Computed values

Q: What does DFT-r2SCAN give for PdSi3P2 (space group P1) (remark: signs depend on the cell's orientation)?
A: The piezoelectric constant e<sub>31</sub> is -0.06 C/m², the piezoelectric constant e<sub>32</sub> is -0.04 C/m², the piezoelectric constant e<sub>33</sub> is 0.19 C/m², the piezoelectric constant e<sub>34</sub> is -0.27 C/m², the piezoelectric constant e<sub>35</sub> is 0.06 C/m² and the piezoelectric constant e<sub>36</sub> is 0.02 C/m².

Q: What does r2SCAN+U and HSE06 give for MoTiZrO<sub>6</sub> (space group Pc) (remark: signs depend on the cell's orientation)?
A: The piezoelectric constant e<sub>31</sub> is 0.01 C/m², the piezoelectric constant e<sub>32</sub> is -0.01 C/m², the piezoelectric constant e<sub>33</sub> is 0.10 C/m² and the piezoelectric constant e<sub>35</sub> is -0.15 C/m².